PSbZr2 (P6_3/mmc) was studied in r2SCAN+SOC, where its density of states within about 0.2 eV of the Fermi level equals 0.245 states/eV per atom.
Substitutional Cl on the Te site in As2Sc3Te (P6_3/mmc) (1 out of 8) was studied in r2SCAN+SOC (remark: doubtful: it includes the strain energy of another functional's geometry), where its substitution energy equals -0.1 eV.